Simulation summary

r2SCAN+rVV10 run on rubidium gold sulfide RbAu3S2 (space group P-3m1, No. 164) finished: pressure dependence of the mean index of refraction d⟨n⟩/dP = 99.51 10⁻³ per GPa, maximum stress-optic coefficient = 125.2 per TPa, largest longitudinal-mode acousto-optic figure of merit = 658.11 10⁻¹⁵ s³/kg, maximum Brillouin figure of merit n⁷p²/(ρv) = 3106 10⁻⁹ m² s/kg
r2SCAN+rVV10 run on HMoO5TlZn (space group Pnma, No. 62) finished: pressure dependence of the mean index of refraction d⟨n⟩/dP = 20.20 10⁻³ per GPa, maximum stress-optic coefficient = 10.35 per TPa, largest longitudinal-mode acousto-optic figure of merit = 34.53 10⁻¹⁵ s³/kg, maximum Brillouin figure of merit n⁷p²/(ρv) = 811 10⁻⁹ m² s/kg
r2SCAN+rVV10 run on monoclinic O8P2Pb3 (space group C2/c, No. 15) finished: pressure dependence of the mean index of refraction d⟨n⟩/dP = 19.23 10⁻³ per GPa, maximum stress-optic coefficient = 20.6 per TPa, largest longitudinal-mode acousto-optic figure of merit = 30.36 10⁻¹⁵ s³/kg, maximum Brillouin figure of merit n⁷p²/(ρv) = 402.5 10⁻⁹ m² s/kg
r2SCAN+rVV10 run on Ra2SbI (space group R-3m) finished: pressure dependence of the mean index of refraction d⟨n⟩/dP = 48.92 10⁻³ per GPa, maximum stress-optic coefficient = 30.38 per TPa, largest longitudinal-mode acousto-optic figure of merit = 138.4 10⁻¹⁵ s³/kg, maximum Brillouin figure of merit n⁷p²/(ρv) = 1140.9 10⁻⁹ m² s/kg
r2SCAN+rVV10 run on thallium vanadium sulfide Tl3VS4 (space group I-43m, No. 217) finished: pressure dependence of the mean index of refraction d⟨n⟩/dP = 64.35 10⁻³ per GPa, maximum stress-optic coefficient = 39.44 per TPa, largest longitudinal-mode acousto-optic figure of merit = 246.7 10⁻¹⁵ s³/kg, maximum Brillouin figure of merit n⁷p²/(ρv) = 3498.3 10⁻⁹ m² s/kg
r2SCAN+rVV10 run on cubic Na3SbSe4 (space group I-43m, No. 217) finished: pressure dependence of the mean index of refraction d⟨n⟩/dP = 50.95 10⁻³ per GPa, largest longitudinal-mode acousto-optic figure of merit = 97.06 10⁻¹⁵ s³/kg, maximum Brillouin figure of merit n⁷p²/(ρv) = 1768 10⁻⁹ m² s/kg
r²SCAN run on H2SeSr2 (space group I4/mmm, No. 139) finished: pressure dependence of the mean index of refraction d⟨n⟩/dP = 7.36 10⁻³ per GPa, maximum stress-optic coefficient = 3.64 per TPa, largest longitudinal-mode acousto-optic figure of merit = 3.00 10⁻¹⁵ s³/kg, maximum Brillouin figure of merit n⁷p²/(ρv) = 118.9 10⁻⁹ m² s/kg
r2SCAN+rVV10 run on BRbSe3Tl2 (space group P21/c, No. 14) finished: pressure dependence of the mean index of refraction d⟨n⟩/dP = 95.04 10⁻³ per GPa, maximum stress-optic coefficient = 64.67 per TPa, largest longitudinal-mode acousto-optic figure of merit = 436.6 10⁻¹⁵ s³/kg, maximum Brillouin figure of merit n⁷p²/(ρv) = 3890.1 10⁻⁹ m² s/kg